Computed values

r2SCAN run on Pb2Zn3S3Se2 (R3m) finished: hole mass (harmonic mean over directions) = 0.561 m_e
PBEsol run on Cs3NaS (Pm-3m) (remark: doubtful: the gap is so narrow that the bands may be inverted) finished: hole mass (harmonic mean over directions) = 0.893 m_e
SG4 run on BaPbF4 (P4/mmm) finished: hole mass (harmonic mean over directions) = 2.849 m_e
rVV10 run on P2SSe2 (R-3m) (remark: doubtful: the gap is so narrow that the bands may be inverted) finished: hole mass (harmonic mean over directions) = 0.259 m_e
PBEsol+U run on MgCdPbZnSe4 (I-4) finished: hole mass (harmonic mean over directions) = 0.598 m_e, energy of mixing from Mg2PbZnSe4 and Cd2PbZnSe4 in the I-42m structure = 0.735 meV/atom
TASK run on NaAlSnPbO6 (R3) (remark: doubtful) finished: hole mass (harmonic mean over directions) = 3.543 m_e
SCAN run on LiBiOSe (P4/nmm) (remark: doubtful) finished: hole mass (harmonic mean over directions) = 0.760 m_e
PBEsol run on Fr2CsK3Br6 (C2/m) finished: hole mass (harmonic mean over directions) = 1.314 m_e, shear modulus (Hill average) = 6.45 GPa, Young's modulus (Hill average) = 16.67 GPa, highest zone-centre vibration of the computed cell = 114.1 cm⁻¹, energy of mixing from FrKBr2 and CsKBr2 in the R-3m structure = 0.352 meV/atom, Poisson's ratio (Hill average) = 0.293
SCAN+rVV10 run on In2Se2BrI (Cm) finished: hole mass (harmonic mean over directions) = 0.557 m_e
TASK run on KRbIn2As2O (Cm) (remark: doubtful) finished: hole mass (harmonic mean over directions) = 0.657 m_e
PBEsol run on Cd2Mg2STe3 (Pmm2) finished: hole mass (harmonic mean over directions) = 0.302 m_e, shear modulus (Hill average) = 13.37 GPa, Young's modulus (Hill average) = 36.29 GPa, Poisson's ratio (Hill average) = 0.357, longitudinal speed of sound in a polycrystal = 3.606 km/s
vdW-DF3-opt2 run on Ag4ICl3 (Pm-3m) finished: hole mass (harmonic mean over directions) = 0.452 m_e, shear modulus (Hill average) = 10.22 GPa, Young's modulus (Hill average) = 28.64 GPa, highest zone-centre vibration of the computed cell = 158.6 cm⁻¹, energy of mixing from AgCl and AgI in the Fm-3m structure = 17.65 meV/atom, Poisson's ratio (Hill average) = 0.402
r²SCAN+D3(BJ) run on LuH2Cl (R-3m) finished: hole mass (harmonic mean over directions) = 0.215 m_e
MVS run on MgCd2SSe2 (P3m1) finished: hole mass (harmonic mean over directions) = 0.638 m_e
r²SCAN+D3(BJ) run on La2WN4 (Fddd) finished: hole mass (harmonic mean over directions) = 1.296 m_e
mTASK run on YBiO4 (P2/c) (remark: doubtful) finished: hole mass (harmonic mean over directions) = 2.715 m_e
LDA run on KNaCa2F2Br4 (Amm2) (remark: doubtful) finished: hole mass (harmonic mean over directions) = 3.799 m_e
vdW-DF-C09 run on ScGaAlN3 (I4mm) finished: hole mass (harmonic mean over directions) = 0.320 m_e
mTASK run on Na2AcLaSe4 (P2/m) finished: hole mass (harmonic mean over directions) = 1.638 m_e
HISS run on Cd2ZnSeTe2 (Cmc21) finished: hole mass (harmonic mean over directions) = 0.312 m_e
rev-vdW-DF2 run on ZrTeS4 (P2/m) (remark: doubtful) finished: hole mass (harmonic mean over directions) = 0.203 m_e
M11-L run on ordered Ba0.25Sr0.75S (P4/mmm) finished: hole mass (harmonic mean over directions) = 0.679 m_e
PBEsol run on Mg6Te5S (Pm) finished: hole mass (harmonic mean over directions) = 0.498 m_e, shear modulus (Hill average) = 11.97 GPa, Young's modulus (Hill average) = 32.52 GPa, highest zone-centre vibration of the computed cell = 324.4 cm⁻¹, energy of mixing from MgS and MgTe in the R3m structure = 22.81 meV/atom, Poisson's ratio (Hill average) = 0.358
M11-L run on ordered CdS0.6Te0.4 (I-4m2) (remark: doubtful) finished: hole mass (harmonic mean over directions) = 0.426 m_e
r2SCAN run on Sr4B2O6BrCl (P3m1) finished: hole mass (harmonic mean over directions) = 1.475 m_e
r2SCAN run on Ba2PtH4 (I4/mmm) (remark: doubtful: two programs disagree under PBEsol) finished: hole mass (harmonic mean over directions) = 1.162 m_e
PBEsol run on RbCsY2Se4 (P-6m2) finished: hole mass (harmonic mean over directions) = 0.546 m_e, shear modulus (Hill average) = 23.23 GPa, Young's modulus (Hill average) = 58.07 GPa, elastic constant C11 = 68.31 GPa, elastic constant C12 = 24.01 GPa
rVV10 run on Ag2TeI6 (R-3) finished: hole mass (harmonic mean over directions) = 0.901 m_e, shear modulus (Hill average) = 8.16 GPa, Young's modulus (Hill average) = 21.72 GPa, elastic constant C11 = 36.46 GPa, elastic constant C12 = 17.43 GPa
LDA run on Si3GeS6Se2 (P1) finished: hole mass (harmonic mean over directions) = 1.614 m_e
r2SCAN run on MgCd3S2Te2 (Pm) finished: hole mass (harmonic mean over directions) = 0.353 m_e
optB88-vdW run on TaTe2H (R3m) (remark: doubtful) finished: hole mass (harmonic mean over directions) = 0.447 m_e
MS1 run on Sc2InAlN4 (R-3m) finished: hole mass (harmonic mean over directions) = 0.638 m_e